Formula  Space group  Method  Im ε_inter at ħω = 0.5 eV  Im ε_inter at ħω = 0.75 eV  Im ε_inter at ħω = 1 eV  Im ε_inter at ħω = 1.25 eV  Im ε_inter at ħω = 1.5 eV  Im ε_inter at ħω = 2 eV
PtAu  R-3m  r2SCAN  93  73  50  29  25  16